DFT results

r²SCAN+rVV10 predicts that a surface Si atom (bonded to 3 N, and to C of the adsorbate; 0.2 Å below the adsorbate-free surface's top heavy atom) beside reacted Ta(NMe2)5 (split into C8H23N4Ta (on N and Si), H (on N) and C2H6N (on Si)) on bare β-Si3N4(0001) (coverage 0.67 per nm²) (remark: the surface is metastable, as it has a lower form; other products may be lower) has a minimum Si–N bond length of 1.65 Å, a longest Si–N bond of 1.85 Å and a Si–C bond length to the adsorbate of 1.87 Å.
r²SCAN+rVV10 predicts that a Si atom (in C8H20N2Si; bonded to 2 N, and to 2 Ir of the surface) of reacted SiH2(NEt2)2 (split into C8H20N2Si (on Ir) and 2 × H (on Ir)) on clean (111) surface of iridium (coverage 0.63 per nm²) (remark: other products may be lower) has a minimum Si–N bond length of 1.72 Å, a longest Si–N bond of 1.82 Å, a shortest Si–Ir bond length to the surface of 2.31 Å, a maximum bond length r_max(Si–Ir_surf) of 2.33 Å and a height relative to the topmost heavy atom of the surface before adsorption of 2.0 Å.